At the PET-OMat-S (machine-learned potential) level, CuRu4Ni3 in P2/m shows a volume of 12.6 Å3/atom.

According to vdW-DF-C09, a Ba substitutional on La (site 2 of 2) in tetragonal La₃Y₁₂Sc in P4/mmm (1-in-6 replacement) (remark: doubtful: it includes the strain energy of another functional's geometry) has a substitutional energy of 0.61 eV.

At the GW (G0W0 from r2SCAN) level, monoclinic AuGaS₂ in Cc shows a calculated E_g (direct) of 2.909 eV.

At the vdW-DF level, monoclinic NaZr₃O₆ in Cm shows a density of states N(E) averaged over approximately E_F ± 0.4 eV of 0.354 states/eV per atom.

As measured, bulk PdCu3 (Fm-3m) has a band gap of 0 eV (a metal, no gap). At the HISS level, the (3 1 1) surface plane of L12 PdCu₃ (5.5 Å thick layer) shows a calculated band gap E_g of 0.00 eV.

According to DFT-PBEsol, Ti substituting for Y in YZn6Ga2 in P4/mmm (1 in 4) has a density of states N(E) averaged over approximately E_F ± 0.4 eV of 0.298 states/eV per atom.

According to DFT (r2SCAN), a (112̄0)-oriented film of FrCrSe₂ (~8 Å thick, indexed on the ordered crystal's axes) has a largest local spin magnetic moment μ_spin of 3.274 μ_B.

At the hybrid DFT (HSE06) level, a Co substitutional on Ni in tetragonal Zr₂Ni₂Ag in P4/mbm (1-in-12 replacement) shows a density of states N(E) averaged over approximately E_F ± 0.4 eV of 0.560 states/eV per atom.

According to AM05, an Al substitutional on Zn (4-fold site) in orthorhombic Sr₂Au₄Zn₃Ga in C222 (1-in-9 replacement) has a density of states N(E) averaged over approximately E_F ± 0.4 eV of 0.421 states/eV per atom.

According to DFT (LDA), the (1 1 0) surface plane of cubic AuCu in Pm3̄m (8.6 Å thick layer) has a calculated band gap E_g of 0.00 eV.

According to v2-sregTM, a nanosheet of monoclinic MoVSe₂Te₂ in Pm (1 ML) has a net magnetic moment μ of 0.15 μ_B/atom.

According to DFT (LDA), triclinic ordered In₀.₇₅Ga₀.₂₅P₀.₅Sb₀.₅ in P1 has a calculated energy gap between occupied and unoccupied states of 0.153 eV.

According to DFT (LDA), Sc4AlInN6 in Cmmm (remark: doubtful) has an electron band mass of 0.24 mₑ.

According to HISS, a Ti substitutional on In (site 3 of 7) in monoclinic ordered In₀.₈₇₅Al₀.₁₂₅P₀.₂₅Sb₀.₇₅ in Pm (1-in-14 replacement) has a calculated widest band gap in the vicinity of the Fermi level of 0.498 eV, a calculated energy gap between occupied and unoccupied states of 0.498 eV, a total spin magnetic moment of the cell of 1 μ_B and a largest local spin magnetic moment μ_spin of 0.941 μ_B.

At the MACE-MPA-0 (machine-learned potential) level, Ru substituting for Rh (site 2 of 3) in Sr2Rh4InAs3 in C222 (1 in 12) shows a substitutional energy of 0.36 eV.

At the optB86b-vdW level, a sheet of Hf2S3Se in P-3m1 (2 layers) shows an E_vac − E_VBM of 6.20 eV.

At the hybrid DFT (HSE06) level, a neutral Ag vacancy defect in orthorhombic SrAgIn₂ in Cmcm (32-atom simulation cell) shows a density of states N(E) averaged over approximately E_F ± 0.4 eV of 0.341 states/eV per atom.

According to rSCAN, the (0 0 1) surface plane of monoclinic BeP₂ in P2₁/c (6.9 Å thick layer) has an EA of 3.82 eV.

At the DFT (r2SCAN) level, the (1 0 0) surface plane of tetragonal Sc₂ZrIn in I4/mmm (8.8 Å thick layer) shows an E_surf of 1.45 J/m2.

According to BEEF-vdW, the (101̄0) surface plane of hexagonal WNi₂ in P6/mmm (7.0 Å thick layer) has a density of states N(E) averaged over approximately E_F ± 0.2 eV of 1.121 states/eV per atom.

According to DFT (r2SCAN), a Ge substitutional on Ga (site 2 of 5) in monoclinic ordered In₀.₃₇₅Ga₀.₆₂₅P₀.₈₇₅As₀.₁₂₅ in Cm (1-in-10 replacement) has an a of 27.03 Å, a cell parameter along the b axis of 3.998 Å, a unit-cell edge length c of 6.937 Å, an average of the 4 shortest interatomic distances from the doping site of 2.443 Å and a ΔV/V (per-atom volumes) of 0.496 %.

According to mTASK, a neutral H interstitial in Ba2SeH2 in P-3m1 (30-atom cell) has a calculated widest band gap in the vicinity of the Fermi level of 5.163 eV and a calculated energy gap between occupied and unoccupied states of 0.000 eV.

At the r2SCAN+SOC level, the (1 1 0) surface plane of tetragonal Ta₄Mo₅ in I4/mmm (6.8 Å thick layer) shows an E_surf of 2.95 J/m2.

According to PBEsol+DMFT, the (1 0 0) surface plane of tetragonal V₂In in I4/mmm (4.7 Å thick layer) has a max. long-lived d moment (PM state) of 0.326 μ_B, a maximum instantaneous local moment of a d shell of 1.972 μ_B and a quasiparticle mass renormalisation of 1.314.

According to DFT (r2SCAN), tetragonal LaRhPdGa₂ in I4̄m2 has a density of states N(E) averaged over approximately E_F ± 0.4 eV of 0.593 states/eV per atom.

At the hybrid DFT (HSE06) level, the (1 0 0) surface plane of orthorhombic Lu₂TlF₇ in Cmmm (13.7 Å thick layer) shows a calculated band gap E_g of 6.47 eV.

At the DFT (r2SCAN) level, neutral antisite Ni on the Ag sublattice in tetragonal CoNi₂AgAl₄ in P4/mmm (32-atom simulation cell, with respect to the elemental phases) shows a formation energy E_f of -1.33 eV.

At the DFT (r2SCAN) level, Ru20CuRh11Pt8 in P3m1 shows an a of 5.436 Å and a unit-cell edge length c of 21.76 Å.

At the hybrid DFT (HSE06) level, the (112̄0) surface plane of trigonal Ru₅RhPt₂ in P3m1 (6.8 Å thick layer) shows a vacuum work function of 4.63 eV.

At the DFT (LDA) level, the (1 1 0) surface plane of cubic Mn₂As in F4̄3m (7.7 Å thick layer) (remark: doubtful: it includes the strain energy of another functional's geometry) shows an E_surf of 2.22 J/m2.

At the HSE06+D3(BJ) level, a Cl substitutional on S in rhombohedral ordered GaSe₀.₅S₀.₅ in R3̄m (1-in-8 replacement) shows a calculated energy gap between occupied and unoccupied states of 0.000 eV.

According to DFT (r2SCAN), tetragonal CaYSe₂ in P4/mmm has a density of states N(E) averaged over approximately E_F ± 0.4 eV of 0.307 states/eV per atom.